compound, symmetry, system, functional, remark, result, experiment
tetragonal V4CrMn3, No. 123, "molybdenum-on-chromium substitution, 1/4 substitution", BEEF-vdW, "doubtful: the average over energy may be far from the value at the Fermi level itself, and can even change the other way", average DOS within approximately ±0.4 eV of the Fermi level 0.609 states/eV per atom, -
anti-ThCr2Si2-type Gd2BiO2, -, -, LDA+U, -, average DOS within approximately ±0.4 eV of the Fermi level 0.127 states/eV per atom; electron spin polarization in an energy window around EF -0.86 %; highest spin moment of any atom 6.866 μ_B, -
orthorhombic CoNiSi, No. 62, "molybdenum-on-cobalt substitution, 1/8 substitution", DFT (LDA), -, average DOS within approximately ±0.4 eV of the Fermi level 0.836 states/eV per atom, -
tetragonal RhPt, No. 129, "neutral rhodium on the platinum site, simulation box of 32 atoms", DFT-HSE06, -, average DOS within approximately ±0.4 eV of the Fermi level 1.008 states/eV per atom, -
trigonal NaBa3Ru2O9, No. 164, "neutral sodium on the barium site (site 1 of 2), simulation box of 30 atoms", DFT-r2SCAN, -, average DOS within approximately ±0.4 eV of the Fermi level 0.599 states/eV per atom, -
La2Nb2O5S2, I4/mmm, -, v2-sregTM, -, average DOS within approximately ±0.4 eV of the Fermi level 0.366 states/eV per atom, -
cubic MgPtCuIn, No. 216, -, MS-B86bl, -, average DOS within approximately ±0.4 eV of the Fermi level 0.309 states/eV per atom, -
HfPd14Ag, P4/mmm, "neutral Pd vacancy (site 3 of 5), 32-atom cell", DFT-r2SCAN, -, average DOS within approximately ±0.4 eV of the Fermi level 1.075 states/eV per atom, -
hexagonal TiW2NbSe8, No. 187, -, LAK, -, average DOS within approximately ±0.4 eV of the Fermi level 0.322 states/eV per atom, -
tetragonal Ti4Ru2NiAl9, No. 99, -, DFT-r2SCAN, -, average DOS within approximately ±0.4 eV of the Fermi level 0.635 states/eV per atom, -
trigonal ordered SnS1.5Te0.5, No. 156, "selenium-on-sulfur substitution (site 3 of 6), 1/18 substitution", r2SCAN+D3(BJ)+SOC, -, average DOS within approximately ±0.4 eV of the Fermi level 0.201 states/eV per atom, -
monoclinic La2NiCuGe4, No. 5, "silicon-on-germanium substitution (site 2 of 4), 1/16 substitution", DFT-HSE06, -, average DOS within approximately ±0.4 eV of the Fermi level 0.261 states/eV per atom, -
Ti5CuSb3, P63/mcm, "Pb substituting for Sb, 1 in 12", r2SCAN+SOC, -, average DOS within approximately ±0.4 eV of the Fermi level 0.700 states/eV per atom, -
orthorhombic Ca3Pt3Cu, No. 63, "zinc-on-copper substitution, 1/6 substitution", DFT-PBEsol, -, average DOS within approximately ±0.4 eV of the Fermi level 0.404 states/eV per atom, -
tetragonal TaIrCo6, No. 123, -, DFT-PBEsol, -, average DOS within approximately ±0.4 eV of the Fermi level 1.380 states/eV per atom; electron spin polarization in an energy window around EF 2.67 %; highest spin moment of any atom 0.930 μ_B, -
orthorhombic Pd5AuAg2, No. 55, "neutral gold on the palladium site (site 1 of 3), simulation box of 32 atoms", HISS, -, average DOS within approximately ±0.4 eV of the Fermi level 0.500 states/eV per atom, -
tetragonal Sc5CN4, No. 87, "neutral vacancy on the scandium sublattice (next to 2 C and 4 N), simulation box of 30 atoms", HSE12s, "doubtful: the run may have ended in a false, metastable or unconverged electronic or spin state", average DOS within approximately ±0.4 eV of the Fermi level 0.196 states/eV per atom, -
orthorhombic AuAgCu2, No. 47, "neutral vacancy on the copper sublattice, simulation box of 32 atoms", DFT-r2SCAN, -, average DOS within approximately ±0.4 eV of the Fermi level 0.261 states/eV per atom, -
hexagonal Co3Si, No. 194, "vanadium-on-silicon substitution, 1/6 substitution", DFT-PBEsol, -, average DOS within approximately ±0.4 eV of the Fermi level 1.304 states/eV per atom, -
γ-MoC, -, -, BEEF-vdW, -, average DOS within approximately ±0.4 eV of the Fermi level 0.237 states/eV per atom, -
cubic MgScPdNi, No. 216, "neutral palladium on the nickel site, simulation box of 32 atoms", DFT-r2SCAN, -, average DOS within approximately ±0.4 eV of the Fermi level 0.583 states/eV per atom, -
hexagonal TiFeP, No. 189, -, DFT-HSE06, -, average DOS within approximately ±0.4 eV of the Fermi level 0.361 states/eV per atom, -
Hf3Ge2, P4/mbm, "V substituting for Ge, 1 in 12", OFR2, -, average DOS within approximately ±0.4 eV of the Fermi level 0.660 states/eV per atom, -
La2Ta2O5Se2, I4/mmm, -, DFT-HSE06, -, average DOS within approximately ±0.4 eV of the Fermi level 0.287 states/eV per atom, -
Ni2InBi, P-6m2, "neutral Bi vacancy (site 1 of 2), 36-atom cell", vdW-DF3-opt1, -, average DOS within approximately ±0.4 eV of the Fermi level 0.693 states/eV per atom, -
hexagonal Ti4AlC3, No. 194, -, TM, -, average DOS within approximately ±0.4 eV of the Fermi level 0.279 states/eV per atom, -
rhombohedral NiTe, No. 160, "selenium-on-tellurium substitution, 1/15 substitution", DFT-PBEsol, -, average DOS within approximately ±0.4 eV of the Fermi level 0.543 states/eV per atom, -
tetragonal TiTaW2, No. 99, "neutral tungsten on the titanium site, simulation box of 32 atoms", r2SCAN+SOC, -, average DOS within approximately ±0.4 eV of the Fermi level 0.959 states/eV per atom, -
tetragonal CoNi3, No. 139, -, DFT-r2SCAN, -, average DOS within approximately ±0.4 eV of the Fermi level 1.018 states/eV per atom; electron spin polarization in an energy window around EF -74.56 %; highest spin moment of any atom 1.980 μ_B, "CoNi3 (Fm-3m): ordered moment 1.9 μB (for Co, neutron diffraction)"
cubic IrRhZnAl, No. 216, "nickel-on-rhodium substitution, 1/8 substitution", DFT-r2SCAN, -, average DOS within approximately ±0.4 eV of the Fermi level 0.261 states/eV per atom, -
rhombohedral Mo2CoNiSi2, No. 160, "tin-on-silicon substitution (4-fold site), 1/8 substitution", DFT-r2SCAN, -, average DOS within approximately ±0.4 eV of the Fermi level 0.895 states/eV per atom, -
tetragonal TiCrCo2, No. 123, "neutral vacancy on the chromium sublattice, simulation box of 32 atoms", SOGGA11, -, average DOS within approximately ±0.4 eV of the Fermi level 0.934 states/eV per atom; electron spin polarization in an energy window around EF 51.51 %; net μ_spin per cell 26.59 μ_B; highest spin moment of any atom 2.084 μ_B, -